Simulation summary

When La2Fe2Al2C (space group #12) is calculated with DFT-r2SCAN, the density is 5.47 g cm⁻³.